DFT results

Compound; Space group; Case; Method; Remark; Result
gas-phase reaction MoF6 + cyclo[CH2SiH2CH2SiH2] → Mo(CH2SiH2CH2SiH2F)F5; -; "second reactant: a molecular model of a carbosilane ring of two Si; surface modeled: a low-k organosilicate"; transition-state theory with Eckart tunneling on PBE0-D3(BJ)//ωB97X-D3(BJ); not checked against measurements; "log10 of the rate constant in cm³ molecule⁻¹ s⁻¹ (100 °C, high-pressure limit) -33.3; log10 of the rate constant in cm³ molecule⁻¹ s⁻¹ (200 °C, high-pressure limit) -29.4; log10 of the rate constant in cm³ molecule⁻¹ s⁻¹ (300 °C, high-pressure limit) -26.9; log10 of the rate constant in cm³ molecule⁻¹ s⁻¹ (400 °C, high-pressure limit) -25.1"
the Pd3Si-terminated Fe2P-type Pd2Si(0001) / 7 atomic planes of N-terminated rock-salt TiN(111) / Pd3Si-terminated Fe2P-type Pd2Si(0001) junction; -; listed from the bottom up, matched at 3:13:3 surface cells, strained by up to 2.6%, each crystal's close-packed rows turned from the last one's by 7° then 7°, the two leads twinned; r²SCAN; an idealized interface; "interlayer spacing (between the TiN and the upper Pd2Si) 1.81 Å; shortest N-Si distance (between the TiN and the upper Pd2Si) 1.75 Å; shortest N-Pd distance (between the TiN and the upper Pd2Si) 2.07 Å; shortest Ti-Si distance (between the TiN and the upper Pd2Si) 2.72 Å; shortest Ti-Pd distance (between the TiN and the upper Pd2Si) 2.83 Å"
gaseous MoCl4I; -; name: tetrachloroiodomolybdenum; ωB97M-V without VV10//ωB97X-D3(BJ); -; dipole moment 0.44 D
electron-induced dipolar dissociation (DD) of an isolated Ga(SiH₃) molecule into Ga⁺ and [SiH₃]⁻; -; -; PBE0-D3(BJ)//ωB97X-D3(BJ); not checked against measurements; thermochemical threshold energy at 0 K 6.96 eV
step from cyclo[C(C(CH₂)(CH₃))CH(O)CHC(CH₂)CHCH]* and O* (initial state) to cyclo[C(C(CH₂)₂)CH(O)CHC(CH₂)CHCH]* and OH* (final state) on the Ru(0001) facet; -; -; harmonic transition-state theory on optB88-vdW//rev-vdW-DF2; the same calculation in rev-vdW-DF2 missed its lab check on barriers; "log10 of the forward rate constant in s⁻¹ (200 °C, per site at unit coverages) 1.6; log10 of the forward rate constant in s⁻¹ (300 °C, per site at unit coverages) 3.6; log10 of the forward rate constant in s⁻¹ (400 °C, per site at unit coverages) 5.0; log10 of the backward rate constant in s⁻¹ (300 °C, per site at unit coverages) 4.2"
V_O defect in the interface region of a-Al₂O₃ on a-InGa₃Zn₂O₈; -; d = 3.1 Å from interface 2 into a-Al₂O₃, local coordination 3 × Al; HSE06; "one site in one model; shallow levels aren't counted; a lower structure may be missing"; stable charge across the gap of amorphous InGa3Zn2O8 2 e
bcc Ta; -; -; r2SCAN + Boltzmann transport with electron-phonon scattering; -; "phonon-limited resistivity at 295 K 13.9 μΩ cm; electron mean free path at 295 K, as ρλ over the phonon-limited resistivity 3.11 nm"
Rh(111) surface under thermal ALD of Rh with [RhCl(CO)₂]2, O₂ and H₂ supplied in turn; -; doses: 10 Pa for 2 s then 100 Pa for 10 s then 100 Pa for 10 s, with 5 s purges; a mean-field microkinetic model on RPBE//rev-vdW-DF2 (worse than guessing on published processes); "this model missed its lab check; the model has no sink for the precursor's carbon, so any that stays limits growth; self-limited growth"; net Rh growth per cycle (100 °C) 2.5 atoms/nm²
Al(Me-amd)(C₂H₅) on the Al/Rh-terminated RhAl(110) surface; -; Me-amd: N,N'-dimethylacetamidinate; r2SCAN+rVV10//rev-vdW-DF2; the same calculation in rev-vdW-DF2 missed its lab check; formation energy (against Al(s), CH4(g), NH3(g) and H2(g)) 3.35 eV
IrSn2; Fm-3m; r2SCAN structure; HSE06; -; "ballistic conductance per area (across the (001) plane) 0.613 ×10¹⁵ S/m²; ballistic conductance per area (across the (110) plane) 0.603 ×10¹⁵ S/m²; ballistic conductance per area (across the (111) plane) 0.630 ×10¹⁵ S/m²"
the reaction Al(N(CH3)2)2* → Al(N(CH3)2)* + N(CH3)2* on Al-terminated Al3Ti(110); -; -; RPBE//rev-vdW-DF2; this method puts whole depositions too far uphill; reaction energy (each species adsorbed separately) 0.62 eV
Ir(MeCp)(cod) adsorbed on Ir(111) precovered with 5.6 NH per nm²; -; 1.61 nm² cell, cod: 1,5-cyclooctadiene; optB88-vdW//rev-vdW-DF2; "the same calculation in rev-vdW-DF2 missed its lab check on clean surfaces; the layer has a lower arrangement that the search missed; the search may have missed a lower arrangement of the layer"; adsorption energy (negative if bound) -1.30 eV
gaseous RuO2F2⁺; -; doublet, cation of: difluorodioxoruthenium; ωB97X-D3(BJ); -; "zero-point energy 0.314 eV; lowest harmonic wavenumber 192 cm-1; highest harmonic wavenumber 1132 cm-1"
aqueous cleavage of the Si-N bond of Si(NHSiH3)2F-NHSiH3 (a cluster model of silicon nitride) by water (helped by NH4⁺); -; 3 extra explicit H2O, [etchant] = 1 M, associative pathway; ωB97M-V/SMD//B3LYP-D4; this method missed its lab check; "Gibbs energy of the fifth intermediate relative to the separated reactants (adduct, 25 °C) 17.8 kJ/mol; Gibbs energy of the fourth transition state relative to the separated reactants (Si-N breaks, 25 °C) 24.3 kJ/mol; Gibbs energy of the product complex relative to the separated reactants (25 °C) -12.6 kJ/mol"
isolated Pd adatom on the clean (001) surface of tetragonal β-Mo₂N-type W₂N; -; no chemical reaction with the support; RPBE; "the same calculation in r2SCAN+rVV10 missed its lab check; the surface is metastable, as it has a lower form"; binding energy against the free atom (positive if bound) 3.70 eV
alpha-Al2O3; R-3c; interstitial C, charge 0, atom: C with 1 O at 1.31 Å and 2 Al at 1.91 to 1.96 Å, part of the defect; PBEsol ΔSCF on r2SCAN geometries; "such values missed their lab check; less sure, as charge may have moved towards the hole"; core-level C 1s binding-energy shift (relative to C on Al's site at charge +1) -6.77 eV